Formula & Space group & System & Functional & net spin magnetic moment per cell [Bohr magnetons] & Highest spin moment of any atom [Bohr magnetons] \\
\hline
SbBrCl3 & P1 & Te substituting for Br (site 1 of 2), 1 in 6 & r²SCAN & 1 & 0.378 \\
BaRhSbO6 & P312 & Pd substituting for Rh, 1 in 6 & r²SCAN & 11 & 1.091 \\